1. Ni3AuSn2Bi [P1]: DFT-LDA near-Fermi-level density of states (DOS, window half-width ≈ 0.4 eV) 0.539 states/eV per atom
2. HfZr2NbN4 [R-3m]: PET-OMat-S (machine-learned potential) average volume per atom 11.7 Å³ per atom
3. Ti₅In₆ [Immm], neutral Ti vacancy (site 2 of 3), 33-atom supercell: HISS near-Fermi-level density of states (DOS, window half-width ≈ 0.4 eV) 0.437 states/eV per atom
4. Fe₃Co₂Ni [P4mm]: DFT (PBEsol) ΔEf 0.05 eV atom⁻¹
5. Y6C2NTe3, (010) film, about 11 Å thick ({11-20} on the underlying hexagonal axes), with Se for the outermost Te: mBEEF near-Fermi-level density of states (DOS, window half-width ≈ 0.2 eV) 0.453 states/eV per atom
6. Pt₅SnSb [P4/mmm], substitutional Si on the Sb site, 1 out of 4: DFT (PBEsol) near-Fermi-level density of states (DOS, window half-width ≈ 0.4 eV) 0.338 states/eV per atom
7. BaFeRhAs2 [I-4m2], neutral Rh-on-As antisite, 25-atom cell: MS-B86bl DOS spin polarization near EF 1.57 %, largest local magnetic moment (spin contribution) 2.734 μB
8. Zr₂TiSn [P4/mmm], neutral Ti vacancy, 32-atom supercell: HSE06 hybrid DFT near-Fermi-level density of states (DOS, window half-width ≈ 0.4 eV) 0.896 states/eV per atom